Calculated properties

At the B3LYP level, barium chromate(V) (R3̄m, #166) shows a spin contribution to the Cr magnetic moment of 0.74 Bohr magnetons. At the PBE+D3 level, Cr2GaC (P63/mmc) shows a spin contribution to the Cr magnetic moment of 0.51 Bohr magnetons. According to r2SCAN+rVV10, orthorhombic chromium monoboride has a spin contribution to the Cr magnetic moment of 0.56 Bohr magnetons. According to RPBE, Cr₅Ge₃ (I4/mcm, #140) has a spin contribution to the Cr magnetic moment of 2.15 Bohr magnetons. At the RPBE level, chromium aluminium carbide MAX phase (P6₃/mmc, #194) shows a spin contribution to the Cr magnetic moment of 0.74 Bohr magnetons and a spin contribution to the C magnetic moment of 0.03 Bohr magnetons. At the revTPSS level, CrS (C2/c) shows a spin contribution to the Cr magnetic moment of 3.00 Bohr magnetons. When it is measured, the ordered moment is 3.4 μB (for Cr, 77 K). According to optB86b-vdW, CrF3 (R-3c) has a spin contribution to the Cr magnetic moment of 2.33 Bohr magnetons. Measurements on it find an ordered moment of 3 μB (for Cr, 4.2 K). According to revPBE+D3, Cr₅B₃ (I4/mcm, #140) has a spin contribution to the Cr magnetic moment of 0.00 Bohr magnetons.